Simulation summary

transition-state theory on PBE0-D3(BJ) predicts that the gas-phase reaction GaMe2(NHiPr) → GaMe2(NH2) + propene (remark: not checked against measurements) has a log10 of the high-pressure rate constant in s⁻¹ (200 °C) of -18.4, a log10 of the high-pressure rate constant in s⁻¹ (300 °C) of -12.8 and a log10 of the high-pressure rate constant in s⁻¹ (400 °C) of -8.9.
PBE0-D3(BJ)//ωB97X-D3(BJ) gives the gas-phase abstraction SiH(N(CH3)2)3 + OH → Si(N(CH3)2)3 + H2O a reaction enthalpy at 298 K of -103.4 kJ/mol.